DFT results

crystal & symmetry & case & expt. & method & remark & result \\
\hline
cubic perovskite potassium tantalate & - & substitutional yttrium impurity at the tantalum site, 1 in 7 & undoped KTaO3 (perovskite, Pm-3m): band gap = 3.5 eV (approximate) & DFT-r2SCAN & - & calculated largest energy gap near the Fermi level 3.007 eV; calculated occupied-unoccupied gap 0.000 eV \\
ordered Ta$_{0.5}$Nb$_{0.5}$W$_{0.5}$Mo$_{0.5}$ & F$\bar{4}$3m & - & - & DFT-PBEsol & - & electronic DOS in a window of about ±0.2 eV centered on the Fermi energy 0.601 states/eV per atom; mean carrier speed at the Fermi energy 7.779 10⁵ m/s \\
ordered Mg$_{0.2}$Zn$_{0.8}$Se$_{0.8}$Te$_{0.2}$ & C2 & - & - & r2SCAN0 & - & calculated band gap E$_g$ 3.05 eV \\
Mg3SSe2 & Immm & (001) surface, 11.4 Å film & - & DFT-HSE06 & - & ionization potential (IP) 5.59 eV \\
Na$_5$HCl$_4$ & I4/mmm & (100) facet, 3.9 Å film & - & DFT-HSE06 & - & ionization potential (IP) 6.10 eV \\
Cs$_2$TlVSe$_4$ & I$\bar{4}$2m & - & - & DFT-r2SCAN & - & effective mass of electrons 1.47 mₑ \\
MoCr$_8$ & I4/mmm & (101) facet, 10.8 Å film & - & DFT-PBEsol & - & γ$_{surf}$ 3.69 J m-2 \\
PbMn$_2$Br$_6$ & - & substitutional iodine impurity at the bromine site (next to 3 Mn) in a sheet, 1 in 18 & - & r2SCAN+rVV10 & - & ionization potential (IP) 6.58 eV \\
Ca3YHf2As6 & C2/m & (010) surface, 17.8 Å film & - & DFT-HSE06 & - & electronic DOS in a window of about ±0.2 eV centered on the Fermi energy 0.268 states/eV per atom \\
In6GaPAs6 & Imm2 & neutral As vacancy (site 1 of 6), 28-atom cell, from the pure elements & - & TM & doubtful: it includes the strain energy of another functional's geometry & defect formation enthalpy ΔH$_f$ 2.33 eV \\
Mo$_3$S$_2$Se$_4$ & Cm & ultrathin sheet, 2 layers & - & HSE06+D3(BJ) & - & calculated band gap E$_g$ 1.44 eV \\
CsHg2GaTe4 & I222 & (001) surface, 4.7 Å film & - & DFT-HSE06 & - & avg. NN distance r$_{NN}$ 2.817 Å; separation of the film's two opposite outermost atomic planes 3.274 Å; smallest interatomic separation 2.650 Å \\
Ru2CuAl3 & Cmmm & (010) surface, 18.7 Å film & - & DFT-r2SCAN & - & electronic DOS in a window of about ±0.2 eV centered on the Fermi energy 0.333 states/eV per atom \\
Cr$_2$NbMoN$_4$ & P3m1 & neutral chromium vacancy (site 2 of 2), 32-atom cell, from the pure elements & - & vdW-DF2 & doubtful: it includes the strain energy of another functional's geometry & defect formation enthalpy ΔH$_f$ 0.09 eV \\
SrWGaO$_5$ & C2/c & substitutional vanadium impurity at the tungsten site, 1 in 4 & - & HISS & - & net spin magnetic moment per cell 1 μB; largest atomic spin magnetic moment 1.632 μB \\
BaGe$_2$P$_2$ & P4$_2$mc & substitutional rubidium impurity at the barium site (14-fold site), 1 in 8 & - & vdW-DF-cx & - & calculated largest energy gap near the Fermi level 0.530 eV; calculated occupied-unoccupied gap 0.000 eV \\
Ti$_5$Se$_4$ & I4/m & (110) facet, 6.8 Å film & - & DFT-HSE06 & doubtful: it includes the strain energy of another functional's geometry & γ$_{surf}$ 0.51 J m-2 \\
Pd$_6$AuIn$_5$ & Immm & (001) facet, 20.5 Å film & - & DFT-r2SCAN & - & γ$_{surf}$ 0.93 J m-2 \\
Zr$_4$CuC$_2$N & R$\bar{3}$m & - & - & DFT-HSE06 & doubtful: it includes the strain energy of another functional's geometry & ΔE$_f$ -1.00 eV/atom \\
W2TiMoSe8 & Pmm2 & neutral Se interstitial, 24-atom cell & - & MS-PBEl & doubtful: the cells may differ in a second way, such as a distortion that only some of them made, so their differences needn't come from the stated change & electronic DOS in a window of about ±0.4 eV centered on the Fermi energy 0.341 states/eV per atom \\
CaBi2O4 & C2/m & Mg substituting for Bi, 1 in 8 & - & r2SCAN+rVV10 & - & energy of substitution -0.83 eV \\
PdAgZn$_2$ & Fm$\bar{3}$m & (110) facet, 8.7 Å film & - & rev-vdW-DF2 & doubtful & electronic DOS in a window of about ±0.2 eV centered on the Fermi energy 0.359 states/eV per atom \\
MgCdS2 & Cm & (010) surface, 8.1 Å film & - & DFT-HSE06 & - & ionization potential (IP) 6.94 eV \\
K$_2$SrCdBi$_2$ & P$\bar{4}$m2 & - & - & PET-OMAD-S (machine-learned potential) & - & elastic Debye temperature θ$_D$ 137.6 K \\
YIrSi & Pnma & (010) surface, 4.2 Å film & - & DFT-r2SCAN & - & electron work function 2.76 eV \\
Ba3Ag4Sn2 & C2/m & (110) surface, 8.9 Å film & - & r2SCAN+SOC & - & electron work function 3.38 eV \\
CdGeN2 & Pna21 & - & - & DFT-HSE06 & - & ΔE$_f$ 0.00 eV/atom \\
AuSn$_4$ & - & (010) slab, about 12 Å thick, with Ge for the outermost Sn & - & DFT (LDA) & doubtful & electronic DOS in a window of about ±0.2 eV centered on the Fermi energy 0.439 states/eV per atom \\
Tl2CdGeS4 & I-42m & (001) surface, 16.2 Å film & - & DFT-r2SCAN & - & avg. NN distance r$_{NN}$ 2.507 Å; separation of the film's two opposite outermost atomic planes 15.84 Å; smallest interatomic separation 2.192 Å \\
Pd$_4$Ag$_5$ & I4/mmm & (001) facet, 7.9 Å film & - & SOGGA & - & calculated band gap E$_g$ 0.00 eV \\
Mn2Co8Al5In & P2/m & - & - & DFT-PBEsol & - & ΔE$_f$ -0.34 eV/atom \\
brookite TiO2 & Pbca & (010) surface, 13.8 Å film & TiO2 (brookite, Pbca): mean surface energy = 1 J/m² (calorimetry) & SCAN & doubtful: it includes the strain energy of another functional's geometry & γ$_{surf}$ 1.21 J m-2 \\